Calculated properties

Task: estimate the LDA result for the MgNi$_3$ (0001) surface (#194) (4.1-Å-thick slab).
Answer: average DOS within approximately ±0.2 eV of the Fermi level 1.440 states/eV per atom, spin polarization around the Fermi energy -57.34 %, highest spin moment of any atom 0.512 μ_B, E$_{MAE}$ (easy axis > 0) -0.020 meV atom⁻¹, areal magnetocrystalline anisotropy energy density of the film (easy axis positive) -0.117 mJ/m² and orbital magnetic moment of the most magnetic element 0.042 μ_B

Task: estimate the PBEsol result for the ordered In$_{0.5}$Al$_{0.5}$As$_{0.5}$Sb$_{0.5}$ (100) surface (#59) (12.5-Å-thick slab) (remark: doubtful).
Answer: average DOS within approximately ±0.2 eV of the Fermi level 0.346 states/eV per atom